Simulation summary

Compound	Symmetry	Case	Method	Remark	CBM effective mass [m_0]
AgSbTi2O6	No. 146	ε_biax = -0.75% in the (0001) plane	LDA+U	doubtful: it relaxed to a cell whose proportions differ from the given one's by over 8%	1.17